[GGA-PBE] VMoO2 in P-3m1, Mn substituting for Mo, 11.1% Mn: density of states within about 0.4 eV of the Fermi energy = 0.634 states/eV per atom, spin polarization near EF = 0.57 %, M_tot per cell = 3.017 μB, maximum atom-resolved spin moment = 3.364 μB
[DFT-LDA] Li₂AuGe in F-43m, No. 216 (remark: doubtful: the k-mesh, or the interpolation on it, may be too coarse): density of states within about 0.4 eV of the Fermi energy = 0.244 states/eV per atom
[r²SCAN+rVV10] HfNbN₂ in P-6m2, No. 187: density of states within about 0.4 eV of the Fermi energy = 0.352 states/eV per atom
[WC] TiAu₄ in I4/m, No. 87, vanadium-on-Ti substitution, dopant: V, 25%: density of states within about 0.4 eV of the Fermi energy = 0.559 states/eV per atom, spin polarization near EF = 28.11 %, M_tot per cell = 2.045 μB, maximum atom-resolved spin moment = 2.199 μB
[GGA-PBEsol] TiAu₂ in I4/mmm, No. 139, at a (001) biaxial strain of -0.8%: density of states within about 0.4 eV of the Fermi energy = 0.636 states/eV per atom, spin polarization near EF = 21.00 %, maximum atom-resolved spin moment = 0.239 μB
[GGA-PBE] HfZrMo4 in F-43m, Ti substituting for Hf, 1 in 4: density of states within about 0.4 eV of the Fermi energy = 0.643 states/eV per atom
[GGA-PBEsol] ordered PdSe₀.₇₅S₁.₂₅ in R3, No. 146, I_S center (site 3 of 3), dopant: I, 10%: density of states within about 0.4 eV of the Fermi energy = 0.557 states/eV per atom
[PBE+D3(BJ)] GaAlNAs in Pmm2, No. 25: density of states within about 0.4 eV of the Fermi energy = 0.147 states/eV per atom